Simulation summary

| crystal | case | theory | remark | mean energy of the minority-spin Se p level in the conduction band (above the valence band edge) [eV] | bottom of the minority-spin Se p level in the conduction band (above the valence band edge) [eV] | top of the minority-spin Se p level in the conduction band (above the valence band edge) [eV] | filling of the minority-spin Se p level in the conduction band [%] | share on Se of the minority-spin Se p level in the conduction band [%] |
|---|---|---|---|---|---|---|---|---|
| β-Ga2O3 (C2/m) with Se on 4.17% of the Ga sites (1.6×10²¹ cm⁻³) | periodic array of neutral dopants, site beside 4 O, at the undoped r2SCAN lattice, site symmetry m, no spin-orbit coupling | TASK on r2SCAN geometries | not checked against measurements; another form is close in energy, and other methods may prefer it | 5.68 | 5.22 | 6.27 | 0.0 | 42 |